Simulation summary

- NbSe₂, two-dimensional structure: DFT (PBE) lowest ω_opt(Γ) (< 0 if imaginary) 124.0 cm^-1
- 3R-MoS2 in R3m, -2% biaxial strain in the (0001) plane: PET-MAD-S 1.6+D3(BJ) (machine-learned potential) E_strain 13.66 meV atom⁻¹, average of the two in-plane principal stresses (tension taken as positive) -6.018 GPa
- CsZnCl3 in R-3m: DFT (PBEsol) density 3.930 g/cc, mean nearest-neighbour distance 2.674 angstrom, lattice parameter along the a axis 7.109 angstrom, unit cell dimension c 26.47 angstrom, average distance from the Zn site to its 6 nearest neighbors 2.457 angstrom
- SnHfSi₂O₈ in Immm: LDA (VWN) calculated bandgap energy 2.20 eV
- WHfN₂ in P6̄m2: DFT (PBE) density of states N(E) averaged over approximately E_F ± 0.2 eV 0.409 states/eV per atom, mean Fermi speed 6.132 10⁵ m/s
- InY₃N₄ in Cmmm: HSE06@PBE calculated minimum direct band gap 2.050 eV
- ordered Cd₀.₅Zn₀.₅Te in Cm: r2SCAN meta-GGA lattice parameter along the a axis 16.57 angstrom, unit-cell edge length b 4.458 angstrom, unit cell dimension c 7.767 angstrom, density 5.651 g/cc, mean nearest-neighbour distance 2.700 angstrom, conventional unit cell angle β 117.5 degrees
- AlMn in Pm3̄m: revTPSS cell volume per atom 12.4 Å³/atom